DFT results

formula; symmetry; theory; result
Ga4 Ir1 Rh2 Sr1; R-3m, rhombohedral; PET-MAD-S 1.6 (machine-learned potential); "shear modulus (Hill average) 48.06 GPa; Young's modulus (Hill average) 124.4 GPa; elastic constant C11 202.7 GPa; elastic constant C12 87.17 GPa; elastic constant C13 60.18 GPa; elastic constant C33 123.1 GPa"
Co3 Nb4; P6/mmm, hexagonal; PET-OMat-S (machine-learned potential); "shear modulus (Hill average) 86.37 GPa; Young's modulus (Hill average) 224.6 GPa; elastic constant C11 327.1 GPa; elastic constant C12 113.7 GPa; elastic constant C13 109.2 GPa; elastic constant C33 369.3 GPa"
Be2Zn3SSe4; Cm; PET-MAD-S 1.6+D3(BJ) (machine-learned potential); "shear modulus (Hill average) 40.82 GPa; Young's modulus (Hill average) 102.9 GPa; Poisson's ratio (Hill average) 0.261; longitudinal speed of sound in a polycrystal 5.113 km/s; transverse speed of sound in a polycrystal 2.908 km/s; elastic Debye temperature 358.6 K"
Nb1 Ru5 Si4; P4/mmm, tetragonal; DFT (PBEsol); "shear modulus (Hill average) 102.8 GPa; Young's modulus (Hill average) 273.6 GPa; elastic constant C11 506.2 GPa; elastic constant C12 140.9 GPa; elastic constant C13 173.4 GPa; elastic constant C33 449.1 GPa"
Co2 Ir1 Mo1 Si3 Ti2; Pm, monoclinic; PET-OMat-S (machine-learned potential); "shear modulus (Hill average) 96.54 GPa; Young's modulus (Hill average) 250.3 GPa; highest zone-centre vibration of the computed cell 428.4 cm⁻¹; energy of mixing from Ti2MoCo3Si3 and Ti2MoIr3Si3 in the Amm2 structure -3.932 meV/atom; Poisson's ratio (Hill average) 0.297; longitudinal speed of sound in a polycrystal 6.437 km/s"
Zn2Cu2Sn3SiP8; C2; PET-MAD-S 1.6 (machine-learned potential); "shear modulus (Hill average) 33.86 GPa; Young's modulus (Hill average) 88.02 GPa; highest zone-centre vibration of the computed cell 411.8 cm⁻¹; energy of mixing from Zn4Sn3SiP8 and Cu4Sn3SiP8 in the C2 structure 7.987 meV/atom; Poisson's ratio (Hill average) 0.300; longitudinal speed of sound in a polycrystal 5.183 km/s"
CsCrSe2; R3m; DFT (r2SCAN); "shear modulus (Hill average) 28.36 GPa; Young's modulus (Hill average) 70.72 GPa; elastic constant C11 84.82 GPa; elastic constant C12 27.25 GPa; elastic constant C13 24.36 GPa; elastic constant C33 98.22 GPa"
CdGaNO; Pca21; SevenNet-l3i5 (machine-learned potential); "shear modulus (Hill average) 47.43 GPa; Young's modulus (Hill average) 127.1 GPa; Poisson's ratio (Hill average) 0.340; longitudinal speed of sound in a polycrystal 5.560 km/s; transverse speed of sound in a polycrystal 2.741 km/s; elastic Debye temperature 380.6 K"
CaYPS; R3m; PET-MAD-S 1.6 (machine-learned potential); "shear modulus (Hill average) 43.57 GPa; Young's modulus (Hill average) 106.2 GPa; Poisson's ratio (Hill average) 0.218; longitudinal speed of sound in a polycrystal 5.969 km/s; transverse speed of sound in a polycrystal 3.584 km/s; elastic Debye temperature 412.1 K"
Cu3 Ni1 Pt2; C2/m, monoclinic; EAM (force field); "shear modulus (Hill average) 53.57 GPa; Young's modulus (Hill average) 145.9 GPa; Poisson's ratio (Hill average) 0.362; longitudinal speed of sound in a polycrystal 4.111 km/s; transverse speed of sound in a polycrystal 1.911 km/s; elastic Debye temperature 279.4 K"
Ag2 Al2 Cu3; C2/m, monoclinic; MACE-MPA-0 (machine-learned potential); "shear modulus (Hill average) 30.24 GPa; Young's modulus (Hill average) 82.95 GPa; Poisson's ratio (Hill average) 0.372; longitudinal speed of sound in a polycrystal 4.410 km/s; transverse speed of sound in a polycrystal 1.994 km/s; elastic Debye temperature 275.4 K"
C3 S1 Ti4; P63/mmc, hexagonal; GFN1-xTB (tight binding); "shear modulus (Hill average) 100.2 GPa; Young's modulus (Hill average) 258.0 GPa; elastic constant C11 346.5 GPa; elastic constant C12 128.1 GPa; elastic constant C13 137.8 GPa; elastic constant C33 316.9 GPa"